DFT results

We ran rev-vdW-DF2 on an ordered monolayer of the carboxylic acid C9H18O2 (R-COOH → RCOO* + ½ H2, R = octyl) on pristine (110) facet of Nb (coverage 5.21 molecules nm⁻², 2 per surface cell) (remark: a carboxylate has bent over, and binds through its carbon too) and found that its number of gauche bonds in the tails is 0 per cell, its mean number of bonds to the surface is 8.5 per molecule, its mean bond length from the molecule's O to the surface's Nb is 2.26 Å and its mean bond length from the molecule's C to the surface's Nb is 2.49 Å.

We ran rev-vdW-DF2 on an ordered monolayer of the thiol C12H26S (R-SH → RS* + ½ H2, R = dodecyl) on bare CoSi2(111), ending in a Si-Co-Si trilayer (coverage 3.28 molecules nm⁻², 2 per surface cell) and found that its number of gauche bonds in the tails is 0 per cell, its mean number of bonds to the surface is 2 per molecule, its mean bond length from the molecule's S to the surface's Si is 2.23 Å and its mean bond length from the molecule's S to the surface's Co is 2.32 Å.

When an ordered monolayer of the alcohol C8H18O (R-OH → RO* + ½ H2, R = octyl) on pristine (111) facet of Ir (coverage 3.93 molecules nm⁻², 1 per surface cell) is calculated with rev-vdW-DF2, the number of gauche bonds in the tails is 0 per cell, the mean number of bonds to the surface is 1 per molecule and the bond length from the molecule's O to the surface's Ir is 2.00 Å.

We ran rev-vdW-DF2 on an ordered monolayer of the carboxylic acid C12H25NO2 (R-COOH → RCOO* + H*, R = 11-aminoundecyl, H* on a surface anion) on bare α-Al2O3(0001) (3.41 molecules per nm², 2 per cell) and found that its number of gauche bonds in the tails is 0 per cell, its mean number of bonds to the surface is 1.5 per molecule and its mean bond length from the molecule's O to the surface's Al is 1.84 Å.

When an ordered monolayer of the thiol C18H38S (R-SH → RS* + ½ H2, R = octadecyl) on pristine (110) facet of Cu (coverage 3.72 molecules nm⁻², 1 per surface cell) is calculated with rev-vdW-DF2 (remark: without the metal adatoms that real thiolates bind), the number of gauche bonds in the tails is 0 per cell, the mean number of bonds to the surface is 2 per molecule and the mean bond length from the molecule's S to the surface's Cu is 2.24 Å.

We ran rev-vdW-DF2 on an ordered monolayer of the alcohol C10H5F17O (R-OH → RO* + ½ H2, R = 1H,1H,2H,2H-perfluorodecyl) on pristine (0001) facet of Ru (coverage 3.17 molecules nm⁻², 2 per surface cell) and found that its number of gauche bonds in the tails is 0 per cell, its mean number of bonds to the surface is 3 per molecule and its mean bond length from the molecule's O to the surface's Ru is 2.16 Å.

When an ordered monolayer of the sulfonic acid C10H5F17O3S (R-SO3H → RSO3* + H*, R = 1H,1H,2H,2H-perfluorodecyl, H* on a surface anion) on bare anatase TiO2(101) (2.58 molecules per nm², 1 per cell) is calculated with rev-vdW-DF2, the number of gauche bonds in the tails is 0 per cell, the mean number of bonds to the surface is 2 per molecule and the mean bond length from the molecule's O to the surface's Ti is 2.11 Å.

We ran rev-vdW-DF2 on an ordered monolayer of the phosphonic acid C8H19O3P (R-PO(OH)2 → RPO3H* + ½ H2, R = octyl) on pristine (111) facet of Al (coverage 4.15 molecules nm⁻², 2 per surface cell) and found that its number of gauche bonds in the tails is 0 per cell, its mean number of bonds to the surface is 2 per molecule and its mean bond length from the molecule's O to the surface's Al is 1.95 Å.